Computed values

ordered Hf0.5Zr0.5O2 (P-4m2), N_O (next to 2 Zr), substitution level 1/16 by HSE06@PBE => theoretical widest gap near the Fermi level 3.265 eV, theoretical gap between filled and empty levels 1.659 eV, net spin moment of the cell 1 μB, largest spin moment on one atom 0.226 μB
β-InSe (P63/mmc), 2D slab, 1-layer-thick film by PBE+D3(BJ) => ionization energy 6.0 eV
CsRbH2 (P4/mmm) by DFT (PBEsol) => mean electronic relative permittivity 3.130, long-wavelength refractive index (mean over directions) 1.769
ordered Ge0.375Si0.625 (Cm), Al_Ge (site 3 of 3), Al doping level: 16.7% by DFT (PBE) => theoretical widest gap near the Fermi level 0.332 eV, theoretical gap between filled and empty levels 0.000 eV
Sb2SeTe2 (R3m), 2D slab, 2 monolayers by PBE+D3(BJ) => cleavage energy 0.5 J/m²
MnZnS2(11-20) surface (P3m1), 7.7 Å thick by DFT (PBEsol) (remark: not the ground state) => magnetic moment 1.2 μB per atom
ordered ScGa0.5Al0.5Se3 (R3) by DFT (PBEsol) => density 4.911 g/cm³, mean distance to the nearest neighbour 2.575 Å, lattice constant a 6.594 Å, lattice constant c 17.79 Å, mean distance from Sc to its 6 nearest neighbours 2.680 Å
hexagonal La2O3(11-20) surface (P-3m1), 9.8 Å thick by HSE06@PBE => electron affinity 1.0 eV; vs experiment: La2O3 (P-3m1): electron affinity 1.9 eV
ordered BeTe0.25Se0.75 (P-43m) by PBE+D3(BJ) => electron effective mass 0.32 electron masses
rutile HfO2 (P42/mnm), neutral Hf vacancy, 24-atom cell by DFT-LDA => mean outward shift of the defect site's first shell of neighbours 0.148 Å, largest shift of a host atom 0.164 Å
PtPdSi(010) surface (C2/m), 3.9 Å thick by r2SCAN meta-GGA (remark: doubtful: it includes the strain energy of another functional's geometry) => surface energy 1.5 J/m²
NaSnSb (P63mc), Si_Sb, substitution level 1/8 by r2SCAN meta-GGA => lattice constant a 4.320 Å, lattice constant c 11.48 Å, mean distance from the doped site to its 7 nearest neighbours 2.975 Å, change in volume per atom -2.797 %
YAuSn(10-10) surface (P63mc), 12.2 Å thick by MACE-MPA-0 (machine-learned potential) => surface energy 1.1 J/m²
ordered Si0.5Ge0.5 (Pm) by DFT (PBE) => theoretical widest gap near the Fermi level 0.486 eV, theoretical gap between filled and empty levels 0.486 eV; vs experiment: Si0.5Ge0.5 (alloy, amorphous): optical gap 1.43 eV (film, hydrogenated a-Si,Ge:H, about 50 at.% Ge, magnetron sputtered, Tauc plot)
tetragonal TlInSe2(101) surface (I4/mcm), 5.2 Å thick by HSE06@PBE => electron affinity 3.0 eV
WTi2VO8 (Cmm2), neutral Ti vacancy (site 1 of 2), 24-atom cell by DFT (PBE) => density of states within about 0.4 eV of the Fermi level 0.242 states/eV per atom, spin polarisation near the Fermi level 59.70 %, net spin moment of the cell 1.999 μB, largest spin moment on one atom 1.119 μB
Sb2Se3, Hg_Sb in a sheet, substitution level 1/14 by DFT (PBE) (remark: doubtful: it includes the strain energy of another functional's geometry) => substitution energy 0.6 eV
GeAsSe (Pnna), 2D slab, 2 monolayers by PBE+D3(BJ) => ionization energy 5.6 eV
NaCl-type SnSb(001) surface, 9.1 Å thick by DFT (PBEsol) => surface energy 0.4 J/m²
AlBN2 (R3m), (11-20) surface, 4.3 Å film by DFT (PBE) => theoretical smallest direct gap 0.982 eV
CoCrS2Br2 (Pmm2) by rev-vdW-DF2 => magnetic moment 0.5 μB per atom
InGaNSb (P3m1) by vdW-DF-C09 (remark: doubtful) => mean Fermi velocity 3.914 10⁵ m/s
CsMnP (P4/nmm) by DFT (PBEsol) => magnetic moment 0.6 μB per atom
FeOCl (Pmmn), 2D slab, 2 monolayers by LDA+U (remark: doubtful) => electron affinity 6.0 eV
rutile GeO2(101) surface, 4.8 Å thick by DFT (PBEsol) => ionization energy 8.2 eV
InAl2As3(010) surface (Imm2), 12.4 Å thick by PBEsol+D3(BJ) => ionization energy 5.2 eV
ordered Ge1.5Si1.5N4 (Pm), neutral Va_N (site 1 of 8), vs. pure elements, 28 atoms/cell by PET-OMat-S (machine-learned potential) => formation energy 3.1 eV
ordered PbHf0.5Ti0.5O3 (I4/m) by DFT-LDA (remark: doubtful) => electron effective mass 0.88 electron masses
Hf2Mo2CN(100) surface (Cmmm), 10.4 Å thick by DFT (PBE) => work function 3.7 eV
Ga3NAs2(100) surface (I-4m2), 7.6 Å thick by HSE03 (remark: doubtful: the step to a band edge, which was taken from another method's bands, may not hold here) => theoretical band gap 0.0 eV
ordered Na0.5Li0.5NO3 (R-3) by MACE-MPA-0+D3(BJ) (machine-learned potential) => formation energy -1.2 eV per atom
ordered Si2.5Ge0.5N4 (Cc), O_N (site 8 of 8), substitution level 1/16 by r2SCAN meta-GGA => lattice constant a 7.825 Å, lattice constant b 13.62 Å, lattice constant c 5.698 Å, mean distance from the doped site to its 3 nearest neighbours 1.816 Å, change in volume per atom 1.062 %